Calculated properties

According to r²SCAN, ScW2Mo3 (P4/mmm) has an absorption cross section per unit volume of a small sphere in water from 400 to 700 nm of 11 μm²/μm³ and an absorption cross section per unit volume of a small sphere in water from 700 to 1350 nm of 3.2 μm²/μm³.
At the r²SCAN level, ScHf2ZnN (P4/mmm) shows a reflectivity at 450 nm of 55 %, a reflectivity at 550 nm of 47 %, a reflectivity at 633 nm of 47 % and a reflectivity at 650 nm of 48 %.
According to r²SCAN, Y6PdAg5 (Cmmm) has a CIE 1976 lightness of 71, an a* of 1, a CIE 1976 b* coordinate of 10 and a chroma (C*ab) of 10.
According to r²SCAN+U, PbCuHgO4 (Imma) has a magnitude of the spin contribution to the copper magnetic moment in the presence of SOC of 0.69 μ_B.
At the r²SCAN level, Ca2Ag2In3 (C2/m) shows a mean Bader effective charge QB of Ca of 1.37 e, a mean Bader effective charge QB of Ag of -0.86 e and a mean Bader effective charge QB of In of -0.34 e.
According to r²SCAN, CaInF5 (Immm) has an electron DOS effective mass of 0.61 mₑ, a conduction-band effective DOS at room temperature of 1.2e+19 cm^-3, an energy separation to the next conduction band of 3.10 eV, an effective mass of holes of 2.7 mₑ, a valence band DOS mass of 7.6 mₑ and an effective density of states in the valence band at room temperature of 5.3e+20 cm^-3.
At the r²SCAN level, K2H2P2O6·H2O (P21/c) shows a calculated minimum vertical gap between the valence and conduction bands of 5.74 eV.
According to r²SCAN, SrAu2Sn3 (C2/m) has a product of resistivity and electron mean free path along the least favourable axis of 36.4 ×10⁻¹⁶ Ω m².
According to r²SCAN+rVV10, BaAu2Se2 (I41/amd) has a Ba 5p orbital occupancy per atom of 6.0, a barycentre of the filled part of the Ba 5p band referenced to the valence band edge Ev of -12.70 eV, an Au 5d orbital occupancy per atom of 9.6, a barycentre of the filled part of the Au 5d band referenced to the valence band edge Ev of -2.87 eV, a Se 4p orbital occupancy per atom of 5.0 and a barycentre of the filled part of the Se 4p band referenced to the valence band edge Ev of -2.54 eV.
At the r²SCAN level, Zr2SiAs3 (P-4m2) shows an absorption cross section per unit volume of a small sphere in water from 400 to 700 nm of 9.8 μm²/μm³ and an absorption cross section per unit volume of a small sphere in water from 700 to 1350 nm of 5.2 μm²/μm³.
At the r²SCAN level, La2Fe2O5S2 (C2/m) shows an O 2p orbital occupancy per atom of 4.9, a barycentre of the filled part of the O 2p band referenced to the valence band edge Ev of -2.52 eV, a S 3p orbital occupancy per atom of 4.3 and a barycentre of the filled part of the S 3p band referenced to the valence band edge Ev of -2.46 eV.
According to r²SCAN+U, 6H-CsMnF3 has a calculated VBM–CBM gap of 4.69 eV.
According to r²SCAN, SrZnGe (P63/mmc) has an imaginary part of the dielectric constant due to interband transitions at 3 eV of 9.0 and an imaginary part of the dielectric constant due to interband transitions at 5 eV of 6.6.
At the r²SCAN+U level, KAgNi2F6 (P4/mmm) shows a calculated VBM–CBM gap of 3.50 eV.
According to r²SCAN, FeNi6Ag (P4/mmm) has a calculated VBM–CBM gap of 0.00 eV.
According to r²SCAN shifted to the HSE06 gap, SrPb2NpO6 (R3) has a refractive index for 589 nm light polarised normal to the c axis of 2.31 and a refractive index at 589 nm for light polarized along c of 2.26.
According to r²SCAN, HfPd2Au (P4/mmm) has an imaginary part of the dielectric constant due to interband transitions at 0.5 eV of 8.0, an imaginary part of the dielectric constant due to interband transitions at 0.75 eV of 11, an imaginary part of the dielectric constant due to interband transitions at 1 eV of 14, an imaginary part of the dielectric constant due to interband transitions at 1.25 eV of 13, an imaginary part of the dielectric constant due to interband transitions at 1.5 eV of 15 and an imaginary part of the dielectric constant due to interband transitions at 2 eV of 17.
At the r²SCAN level, VCoAl (Cmcm) shows a net magnetization of 0.00 μB/atom.
At the r²SCAN level, Ta2Zn3Ge (P63/mmc) shows a DOS at the Fermi level (SOC included) of 0.25 per eV per atom.
At the r²SCAN level, Cr2CoRh (Pmmm) shows a reflectivity at 450 nm of 61 %, a reflectivity at 550 nm of 58 %, a reflectivity at 633 nm of 51 % and a reflectivity at 650 nm of 51 %.
At the r²SCAN level, Cs4PbU3O12 (Im-3m) shows a shortest U–O bond length of 1.93 angstrom, a shortest Pb–O bond length of 2.53 angstrom and a shortest Cs–O bond length of 3.15 angstrom.
According to r²SCAN, CsTlPbF6 (P312) has an electron mass m* in the basal (ab) plane of 7.5 mₑ and an electron effective mass along c of 7.0 mₑ.
At the HSE06 level, SrCuCrS3 (Cmcm) shows a calculated VBM–CBM gap of 0.88 eV.
At the r²SCAN level, AgRuO4F (C2/m) shows a mean Bader basin volume V_Bader of Ag of 17.0 Å³, a mean Bader basin volume V_Bader of Ru of 11.7 Å³, a mean Bader basin volume V_Bader of O of 16.3 Å³ and a mean Bader basin volume V_Bader of F of 17.6 Å³.
At the r²SCAN level, TlSO3Cl (R-3m) shows a shortest S–O bond length of 1.45 angstrom, a shortest S–Cl bond length of 2.18 angstrom and a shortest Tl–O bond length of 2.99 angstrom.
At the r²SCAN level, HfZr4O (C2/c) shows a shear modulus μ of 60.5 GPa, a Young modulus of 156 GPa, a negative ratio of transverse to axial strain of 0.29, a density ρ of 7.85 g/cc, a bulk modulus of 124 GPa and a universal anisotropic index of 0.21.
At the r²SCAN level, Hf2N (Pnnm) shows a mean Bader basin volume V_Bader of Hf of 17.1 Å³ and a mean Bader basin volume V_Bader of N of 11.7 Å³.
According to HSE06, Ho3CuGeS7 (P63) (remark: 4f levels left out) has a calculated VBM–CBM gap of 2.81 eV.
At the r²SCAN level, Nb2V4Sn3C3 (C2/c) shows a product of resistivity and electron mean free path along the least favourable axis of 50.6 ×10⁻¹⁶ Ω m².
According to r²SCAN+U, Li4CrSnO6 (C2) has an effective density of states in the valence band at room temperature of 2.5e+20 cm^-3, a spacing between the uppermost valence band and the next one of like spin of 0.14 eV and an energy separation between the spin-up and spin-down valence-band maxima of 0.74 eV.
At the r²SCAN level, NaAg2F3 (Pmmn) shows an electron effective mass along c of 0.47 mₑ, an effective mass of electrons along the crystallographic b axis of 0.54 mₑ and an electron effective mass along the a axis of 0.58 mₑ.
According to r²SCAN, HfNiRuAl (F-43m) has a DOS at the Fermi level (SOC included) of 0.57 per eV per atom and an atomization energy per atom with SOC of 5.76 eV/atom.